We ran r2SCAN on Sn at the Ru position in Al3 Ru2 (space group I4/mmm) and found that its Bader charge of Sn is -0.91 e, its magnetic moment of Sn is 0 μB, its relaxation volume is 10.9 Å³, its shortest Sn-Al distance is 2.75 Å and its shortest Sn-Ru distance is 2.80 Å.
We ran r2SCAN on r2SCAN+rVV10 geometries on a surface Sn atom (bonded to 5 O, and to O of the adsorbate; 1.9 Å below the adsorbate-free surface's top heavy atom) beside the adsorbed product of the step OH* + EtOH → OEt* + H2O on hydroxylated rutile SnO2(110) with 4.7 terminal and 4.7 bridging OH per nm² (at a coverage of 0.78/nm²) (remark: the product may have lower forms) and found that its Bader charge of Sn (ground state) is 2.55 e and its Bader charge of Sn (with the core hole, counting its charge) is 2.86 e.
We ran r2SCAN on r2SCAN+rVV10 geometries on a Sn atom (bonded to 4 N) of intact adsorbed Sn(NMe2)4 on fluorinated monoclinic HfO2(-111), with 18.3 F per nm² (coverage 0.76 per nm²) (remark: the surface is metastable, as it has a lower form; a bond of the surface opens) and found that its Bader charge of Sn (ground state) is 2.04 e, its Bader charge of Sn (with the core hole, counting its charge) is 2.20 e and its adsorbate's gain of Bader electrons with the core hole (which overstates the charge transfer) is 0.12.
When substitutional Sn on the Ta site in amorphous Ta4N (site average) is calculated with r2SCAN (remark: a learned potential made the glass), the Bader charge of Sn is -0.53 e, the Bader volume of Sn is 21.2 Å³, the magnetic moment of Sn is 0 μB and the distance from Sn to its nearest atom is 2.61 Å.
When substitutional Sn on the Nb site in amorphous Ni60Nb40 (site average) is calculated with r2SCAN (remark: a learned potential made the glass), the Bader charge of Sn is -0.06 e, the Bader volume of Sn is 18.8 Å³, the magnetic moment of Sn is 0 μB and the distance from Sn to its nearest atom is 2.62 Å.
When interstitial Sn in amorphous SiOCN containing 11% H (q = 0, ensemble mean over amorphous models, lowest-energy site in each) is calculated with r2SCAN (remark: the glass is a bond-switching model), the Bader charge of Sn is 0.99 e and the net spin moment is 0.0 μB.
When Sn at the Au position in Al2 Au1 (space group Fm-3m) is calculated with r2SCAN, the Bader charge of Sn is -2.30 e, the magnetic moment of Sn is 0 μB, the relaxation volume is 10.8 Å³ and the shortest Sn-Al distance is 2.79 Å.
We ran r2SCAN on migration of the Sn interstitial in Si1 Ti1 (space group Pnma) (cell edges ordered b < c < a) and found that its Bader charge of Sn (in the lowest state) is -0.90 e, its magnetic moment of Sn (in the lowest state) is 0 μB, its relaxation volume (in the lowest state) is 28.3 Å³, its shortest Sn-Si distance (in the lowest state) is 2.55 Å and its shortest Sn-Ti distance (in the lowest state) is 2.64 Å.
We ran r2SCAN on Sn on W's site in amorphous W36Si14N50 (mean over sites) (remark: a learned potential made the glass) and found that its Bader charge of Sn is 1.22 e, its Bader volume of Sn is 15.4 Å³, its magnetic moment of Sn is 0 μB and its distance from Sn to its nearest atom is 2.12 Å.